First-principles data

Compound; Symmetry; Case; Theory; Remark; Result
Ba2MnS3; #62; temperature: 300, mass of: S, mass: 127.6; Boltzmann equation in r2SCAN+rVV10, with S's mass set to 127.6; without scattering by spins; "b-axis lattice thermal conductivity at 300 K (BTE, r2SCAN) with the atomic mass of one element changed 2.89 W/m·K; phonon thermal conductivity in the c direction at 300 K from the BTE with r2SCAN force constants and one element assigned a different mass 1.46 W/m·K"
Zr3PtC; #63; temperature: 300, mass of: C, mass: 1.0; Boltzmann equation in r2SCAN, with C's mass set to 1; "without scattering by electrons; metallic, and in good metals electrons carry most of the heat; the lattice part leaves out scattering by electrons, so may be too high"; "b-axis lattice thermal conductivity at 300 K (BTE, r2SCAN) with the atomic mass of one element changed 4.35 W/m·K; phonon thermal conductivity in the c direction at 300 K from the BTE with r2SCAN force constants and one element assigned a different mass 5.63 W/m·K"
calcium tetraboride; #62; temperature: 300, mass of: Ca, mass: 24.3; Boltzmann equation in r2SCAN, with Ca's mass set to 24.3; without scattering by electrons; "b-axis lattice thermal conductivity at 300 K (BTE, r2SCAN) with the atomic mass of one element changed 37.06 W/m·K; phonon thermal conductivity in the c direction at 300 K from the BTE with r2SCAN force constants and one element assigned a different mass 31.45 W/m·K"
HgGaSbTe; #160; temperature: 300, mass of: Hg, mass: 69.7; Boltzmann equation in r2SCAN, with Hg's mass set to 69.7; without scattering by electrons; "b-axis lattice thermal conductivity at 300 K (BTE, r2SCAN) with the atomic mass of one element changed 3.24 W/m·K; phonon thermal conductivity in the c direction at 300 K from the BTE with r2SCAN force constants and one element assigned a different mass 2.62 W/m·K"
ytterbium(II) fluoride; #225; temperature: 300, mass of: Yb, mass: 152.0; Boltzmann equation in r2SCAN, with Yb's mass set to 152; without scattering by electrons; "b-axis lattice thermal conductivity at 300 K (BTE, r2SCAN) with the atomic mass of one element changed 4.56 W/m·K; phonon thermal conductivity in the c direction at 300 K from the BTE with r2SCAN force constants and one element assigned a different mass 4.56 W/m·K"
Co4MnS8; #216; temperature: 300, mass of: Mn, mass: 300.0; Boltzmann equation in r2SCAN, with Mn's mass set to 300; "without scattering by electrons or spins; metallic, and in good metals electrons carry most of the heat; the lattice part leaves out scattering by electrons, so may be too high"; "b-axis lattice thermal conductivity at 300 K (BTE, r2SCAN) with the atomic mass of one element changed 9.28 W/m·K; phonon thermal conductivity in the c direction at 300 K from the BTE with r2SCAN force constants and one element assigned a different mass 9.28 W/m·K"
HgWN2; #194; temperature: 300, grain: 50, mass of: Hg, mass: 112.4; Boltzmann equation in r2SCAN, with Hg's mass set to 112.4; "without scattering by electrons; metallic, and in good metals electrons carry most of the heat; the lattice part leaves out scattering by electrons, so may be too high"; "b-axis lattice thermal conductivity at 300 K (BTE, r2SCAN) with the atomic mass of one element changed 84.39 W/m·K; phonon thermal conductivity in the c direction at 300 K from the BTE with r2SCAN force constants and one element assigned a different mass 41.47 W/m·K; mean LTC at 300 K and 50 nm grain size from BTE calculations with the r2SCAN meta-GGA after changing one element's atomic mass 22.71 W/m·K"
Hf2GaC; #194; temperature: 300, mass of: Ga, mass: 7.0; Boltzmann equation in r2SCAN+rVV10, with Ga's mass set to 7; "without scattering by electrons; metallic, and in good metals electrons carry most of the heat; the lattice part leaves out scattering by electrons, so may be too high"; "b-axis lattice thermal conductivity at 300 K (BTE, r2SCAN) with the atomic mass of one element changed 41.87 W/m·K; phonon thermal conductivity in the c direction at 300 K from the BTE with r2SCAN force constants and one element assigned a different mass 19.29 W/m·K"
Gd3MgO; #221; temperature: 300, mass of: Mg, mass: 157.2; Boltzmann equation in r2SCAN, with Mg's mass set to 157.2; "without scattering by electrons or spins; metallic, and in good metals electrons carry most of the heat; the lattice part leaves out scattering by electrons, so may be too high"; "b-axis lattice thermal conductivity at 300 K (BTE, r2SCAN) with the atomic mass of one element changed 4.28 W/m·K; phonon thermal conductivity in the c direction at 300 K from the BTE with r2SCAN force constants and one element assigned a different mass 4.28 W/m·K"
ZrTi3In2N2; P3m1; temperature: 300, mass of: Zr, mass: 47.9; Boltzmann equation in r2SCAN, with Zr's mass set to 47.9; "without scattering by electrons; metallic, and in good metals electrons carry most of the heat; the lattice part leaves out scattering by electrons, so may be too high"; "b-axis lattice thermal conductivity at 300 K (BTE, r2SCAN) with the atomic mass of one element changed 19.95 W/m·K; phonon thermal conductivity in the c direction at 300 K from the BTE with r2SCAN force constants and one element assigned a different mass 7.82 W/m·K"